DFT results

Calculations on diffusion of copper along the Σ3 (111)[11̄0] symmetrical tilt grain boundary in face-centered cubic aluminum with r2SCAN meta-GGA (remark: this method missed its lab check) yield a migration barrier of the pair of substitutional Cu and a vacancy on Al sites (along [1-10]) of 0.59 eV, a migration barrier of the pair of substitutional Cu and a vacancy on Al sites (along [11-2]) of 0.59 eV, a migration barrier of the Cu interstitial or interstitialcy (along [1-10]) of 0.55 eV and a migration barrier of the Cu interstitial or interstitialcy (along [11-2]) of 0.55 eV.

Calculations on HI* on Si-terminated TaSi₂(101̄2) with detailed balance with unit sticking on r²SCAN+rVV10//rev-vdW-DF2 (remark: the same calculation in rev-vdW-DF2 missed its lab check on binding energies) yield a log10 of the desorption rate constant in s⁻¹ (200 °C) of 11.4, a log10 of the desorption rate constant in s⁻¹ (300 °C) of 12.0 and a log10 of the desorption rate constant in s⁻¹ (400 °C) of 12.3.

Calculations on the gas-phase dissociation Ni(vtms)(CO)2 → Ni(vtms)(CO) + CO (vtms: vinyltrimethylsilane) with B2GP-PLYP-D3(BJ)//ωB97X-D3(BJ) (remark: not checked against measurements) yield a bond dissociation energy at 0 K of 1.75 eV.

With RPBE ΔSCF on r²SCAN+rVV10 geometries, we obtain for a surface Ni atom (bonded to 5 Si, and to Si of the adsorbate; 1.4 Å below the adsorbate-free surface's top heavy atom) beside reacted SiH2 (split into SiH (on Ni and Si) and H (on Ni)) on bare, unpassivated NiSi(010) (space group No. 62, Pnma setting, b shortest) (adsorbate coverage of 0.89 per nm²) (remark: its lab check passed, but had no case like this; the thin slab distorts; the surface is metastable, as it has a lower form; its calibration, in a metal, may not carry over; other products may be lower) a core-level Ni 2p3/2 binding energy (from the Fermi level, calibrated to one measured line) of 853.40 eV.

Calculations on H interstitial in amorphous In-Ga-Zn-O (In:Ga:Zn = 4:2:3) (S1 (168-atom structural model)) with HISS (remark: a learned potential made the glass; the activation energy is too high, to judge by measurements; the highest saddle's energy is only estimated) yield a long-range migration barrier from the deepest site (charge +1) of 1.70 eV.

With HSE06 hybrid DFT, we obtain for Pt on Ga's site in InGaZnO4 in P2/m (with its cations ordered, in its lowest form at each charge) (remark: not checked against measurements) a change in formation energy at a hydrostatic volume change of -1.5% (charge -1, Fermi level at the valence band top) of 118 meV, a change in formation energy at a hydrostatic volume change of +1.5% (charge -1, Fermi level at the valence band top) of -124 meV, a change in formation energy at -2% biaxial strain in the (001) plane (charge -1, Fermi level at the valence band top) of 406 meV, a change in formation energy at +2% biaxial strain in the (001) plane (charge -1, Fermi level at the valence band top) of -375 meV, a change in formation energy at -1% strain under uniaxial stress along [100] (charge -1, Fermi level at the valence band top) of -12 meV and a change in formation energy at +1% strain under uniaxial stress along [100] (charge -1, Fermi level at the valence band top) of 10 meV.

With DFT (PBEsol), we obtain for a 3-atom Cu cluster on bare wurtzite ZnO(10-10) (unreacted with the surface) (remark: the same calculation in r2SCAN+rVV10 missed its lab check) an energy of the heaped or upright form less the flat-lying form of 0.45 eV.

Calculations on tetrakis(ethylmethylamido)hafnium adsorbed on a full inhibitor layer of butanethiol (bound by BuSH → C4H9S* + ½ H2; 6.1 per nm²) on clean Cu(111) (supercell area of 1.48 nm²) with rev-vdW-DF2//r²SCAN+rVV10 (remark: not checked against measurements) yield a molecular adsorption energy (negative if bound) of -0.53 eV.

With DLPNO-CCSD(T)/CBS//B3LYP-D4 plus ωB97M-V/SMD solvation with no outer waters and a literature proton hydration energy, we obtain for the aqueous equilibrium [Cu(C2HO4)(H2O)2] ⇌ [Cu(C2O4)(H2O)]⁻ + H2O + H⁺ (ligand, in any protonation state: oxalate) (remark: the same calculation in ωB97M-V/SMD missed its lab check; the method's mean absolute error on like measurements is 4.4 log units) a pKa at 25 °C of 1.9.

With ωB97X-D3(BJ), we obtain for gaseous GaF3(NHMe2)⁺ (doublet, in loosely held pieces, cation of: (dimethylamine)trifluorogallium) a shortest Ga-F distance of 1.713 Å and a Ga-N distance of 4.491 Å.

Calculations on an O atom (in C2H6AlO3; bonded to O and Al; accepting an H bond from O) of the adsorbed product of the step O-AlMe2* + O3 → O-AlMe(OOOMe)* (earlier: AlMe3 monomer binds at O-H and loses Me as CH4) on hydroxylated (0001) surface of α-Al₂O₃ with a bridging OH density of 15.3 nm⁻² (adsorbate coverage of 0.73 per nm²) with PBEsol ΔSCF on r²SCAN+rVV10 geometries (remark: its lab check passed, but had no case like this; the product may have lower forms) yield a core-level O 1s binding energy (from the vacuum level of the adsorbate-free surface, calibrated to one measured line) of 535.99 eV and a core-level O 1s binding-energy shift (relative to the substrate's own line) of 1.65 eV.

With r2SCAN meta-GGA, we obtain for the 12 Zn atoms in amorphous In-Zn oxide (In:Zn = 5:1) (defect-free, quenched sample 1) (remark: not checked against measurements; a learned potential made the glass) a standard deviation over atoms of the initial-state Zn 1s shift of 0.24 eV, a lowest initial-state Zn 1s binding-energy shift (relative to their mean) of -0.48 eV and a highest initial-state Zn 1s binding-energy shift (relative to their mean) of 0.45 eV.

With rev-vdW-DF2, we obtain for Pt in place of one Ni atom 0.7 Å below the Ni-terminated δ-Ni2Si(100) surface (axes b < a < c) a height of Pt above the clean surface's top atoms of -0.47 Å, a displacement of Pt from the lattice site of 0.20 Å, a distance from Pt to the nearest Si of 2.34 Å, a distance from Pt to the nearest Ni of 2.62 Å, a Bader charge of Pt of -1.26 e and a largest displacement of a host atom of 0.21 Å.

Calculations on the second intermediate in the aqueous cleavage of the Si-Si bond of SiH2(OH)-SiH2OH (a cluster model of silicon) by HF (3 further explicit waters, etchant at 1 mol/L, associative path; at this point: with the bond broken and a new group on the center) with ωB97M-V/SMD//B3LYP-D4 yield an intrinsic atomic orbital charge on the central Si of 1.44 e, an intrinsic atomic orbital charge on the leaving Si of 0.23 e and a Si-F Wiberg bond order (new bond) of 0.60.

With a mean-field microkinetic model on optB88-vdW//rev-vdW-DF2 (worse than guessing on published processes), we obtain for thermal ALD of Ir on Ir(111) using CpIr(1,3-butadiene) and H₂ (doses: 10 Pa for 2 s then 100 Pa for 10 s, with 5 s purges) (remark: this model missed its lab check; the model has no sink for the precursor's carbon, so any that stays limits growth; no growth of Ir, with solid C favoured; that may be false, as this functional puts deposition too far uphill) a net Ir growth per cycle (200 °C) of 0.00 atoms/nm².

Calculations on Ru_4/h-BN monolayer (most favorable adsorption geometry found, cluster unreacted with the surface) with DFT (PBEsol) (remark: the same calculation in r2SCAN+rVV10 missed its lab check) yield a binding energy per atom against isolated adatoms (positive if bound) of 2.34 eV, an energy to detach one atom as an isolated adatom of 3.82 eV, an energy per atom relative to the bulk metal of 3.81 eV, a binding energy per atom against free atoms (positive if bound) of 3.96 eV and an energy to split into adsorbed clusters of 2 and 2 atoms of 4.45 eV.

With ωB97M-V//ωB97X-D3(BJ), we obtain for gaseous SbH(NCO) (name: hydrido(isocyanato)antimony) (remark: not checked against measurements) an adiabatic electron affinity of 1.79 eV.

Calculations on H2O adsorbed on a full inhibitor layer of methanesulfonic acid (bound by MeSO3H + NH2* → CH3SO3* + NH3; 3.4 per nm²) on NH₂/NH-terminated amorphous Si₃N₄ (4.3 NH₂/nm², 4.3 NH/nm²) (supercell area of 1.16 nm²) with ωB97M-V//r²SCAN+rVV10 (remark: r2SCAN+rVV10 missed its lab check on layers' densities and losses; one patch of a glass that a learned potential made; the slab has a lower form) yield a molecular adsorption energy (negative if bound) of -0.61 eV.

Calculations on HfCp(NMe2)3 adsorbed on amorphous SiO2 with 4.1 F per nm² (molecularly adsorbed at 0.69 per nm²) with rev-vdW-DF2//r²SCAN+rVV10 (remark: not checked against measurements; one small patch, and a learned potential made the glass; the surface is metastable, as it has a lower form) yield an adsorption energy (negative if bound) of -0.89 eV.

With r²SCAN+rVV10, we obtain for the Ti adatom on freestanding monolayer buckled arsenene (remark: depends on the cell's size; such values missed their lab check) a transition level above valence band (+1/0) of 0.12 eV, a transition level below conduction band (+1/0) of 1.80 eV and a transition level relative to the vacuum level (+1/0) of -5.54 eV.

With DFT-LDA, we obtain for Pca2₁ ZrO₂ with 6.25% In on cation sites, compensated by vacancies on 1.56% of O sites (film orientation (111), biaxial strain -2%, alloy model: one Zr₃₀In₂O₆₃ SQS, domain state: single, tensor axes: 1 = long axis, 3 = P direction from the fluorite reference) (remark: not checked against measurements) an elastic constant C44 of 81 GPa, an elastic constant C55 of 88 GPa and an elastic constant C66 of 118 GPa.

Calculations on the reaction In(NMe2)2* + F* + Ga(NMe2)3(g) → In(NMe2)3* + GaF(NMe2)2(g) at a top In atom (originally bonded to 3 O and 3 F) on fluorinated bixbyite In₂O₃(111) with 3.4 F/nm² (cell area 1.78 nm²) with RPBE//r²SCAN+rVV10 (remark: not checked against measurements; a state may be metastable) yield a reaction energy of the ligand's uptake of 1.20 eV.

With ωB97M-V with measured sublimation enthalpies and rev-vdW-DF2's formation energy of the solid, we obtain for the deposition reaction RhH(PF₃)₄ + AlH(CH₃)₂ → RhAl + 4 PF₃ + 2 CH₄ (solid RhAl, all other species gaseous) (remark: this method missed its lab check) a reaction enthalpy at 298 K of -2.16 eV.

Calculations on N/Ti-terminated TiN(100) with adsorbed Ti(C₆H₆)₂ with r²SCAN+rVV10//rev-vdW-DF2 (remark: the same calculation in rev-vdW-DF2 missed its lab check on binding energies) yield a harmonic free energy of adsorption at 10 Pa (200 °C) of 0.14 eV, a harmonic free energy of adsorption at 10 Pa (300 °C) of 0.40 eV and a harmonic free energy of adsorption at 10 Pa (400 °C) of 0.65 eV.

Calculations on the ligand transfer F* + Al(CH3)3 → CH3* + AlF(CH3)2, which hands CH3 to a top Ga atom (originally bonded to 3 F and 2 O) on F-terminated β-Ga₂O₃(010) (11.6 F/nm²) (cell area 1.37 nm²) with ωB97M-V//r²SCAN+rVV10 (remark: not checked against measurements; a ligand has nearly transferred in the adsorbed state; the surface is metastable, as it has a lower form) yield an adsorption energy before reaction (negative if bound) of -2.32 eV.

With a collision-limit estimate on r²SCAN-D4//PBE0-D3(BJ), we obtain for the gas-phase reaction ZrCl2(NMe2)2 → ZrCl2(NMe2) + NMe2 (remark: not checked against measurements) a log10 of an upper bound on the high-pressure rate constant in s⁻¹ (200 °C) of -19.4, a log10 of an upper bound on the high-pressure rate constant in s⁻¹ (300 °C) of -12.7 and a log10 of an upper bound on the high-pressure rate constant in s⁻¹ (400 °C) of -7.9.

With HSE06 hybrid DFT, we obtain for a vacancy of Se in free-standing monolayer PdSe2 (pentagonal) (remark: a hybrid suits the metal reservoir poorly; not checked against measurements) a formation energy when neutral (from solid Se) of 2.33 eV, a formation energy when neutral (Se-rich) of 2.33 eV and a formation energy when neutral (Pd-rich) of 1.67 eV.

Calculations on the reaction MoO2Cl2 → MoO2Cl* + Cl* on bare cubic TaN(100), distorted (1.54 nm² cell, gas at 10 Pa) with transition-state theory on r²SCAN+rVV10 (remark: this method missed its lab check on sticking probabilities; a higher saddle may lie on the way; a structure isn't fully relaxed; the ideal slab's distortion is peculiar to this cell; the product is barely a minimum; the saddle may be that of another motion) yield a log10 of the reverse rate constant in s⁻¹ (250 °C) of 12.1.

With RPBE//rev-vdW-DF2, we obtain for N(CH₃)₂* + CH₃OH* → HN(CH₃)₂* + CH₃O* on W(110) (remark: not checked against measurements) a reaction energy (each species adsorbed separately) of -0.72 eV.

With transition-state theory on r²SCAN+rVV10, we obtain for the reaction SiCl2(g) → SiCl2* (addition to dangling bonds; the Si atom bridges the two sites) at two neighbouring atoms of a step's edge (bare C and bare C) on otherwise hydrogen-terminated 4H-SiC(0001) surface with steps one bilayer high (surface supercell of 2.62 nm²) (remark: this method missed its lab check on barriers; a lower path may exist; a spin crossing wasn't calculated; other bonds change too) a log10 of the rate constant of crossing the barrier in s⁻¹ (from the adsorbed state, 1100 °C) of 12.5, a log10 of the rate constant of crossing the barrier in s⁻¹ (from the adsorbed state, 1350 °C) of 12.6 and a log10 of the rate constant of crossing the barrier in s⁻¹ (from the adsorbed state, 1600 °C) of 12.6.

Calculations on one Li atom on a free-standing pristine MoS₂ monolayer with the trigonal prismatic 1H structure (at its landing site) with r²SCAN+rVV10 (remark: this method missed its lab check) yield a distance from the sheet's mid-plane of 3.04 Å.

With a mean-field microkinetic model on r²SCAN+rVV10//rev-vdW-DF2 (worse than guessing on published processes), we obtain for thermal AB-cycle ALD of WSi₂ (A = WF₆, B = SiH₃Cl) on Si-terminated tetragonal WSi₂(112) (doses: 10 Pa for 2 s then 100 Pa for 10 s, with 5 s purges) (remark: this model missed its lab check; some by-products' volatility is assumed; saturation is unsure, as dense layers rebuild the surface; self-limited growth, off the film's composition) a net Si growth per cycle (400 °C) of 0.038 atoms/nm² and a net W growth per cycle (400 °C) of 2.2 atoms/nm².